crystal, symmetry, method, computed E_g [eV]
PdOsZr2Sb2, "I-42d, #122", HSE06, 1.29
Zn8Cu4Sr, "I4/mmm, #139", r2SCAN, 0.00